Calculated properties

Crystal & Symmetry & Theory & Volume [Å³/atom] \\
\hline
hexagonal Ga1 Ge1 Mn6 & P-6m2, No. 187 & r2SCAN & 13.8 \\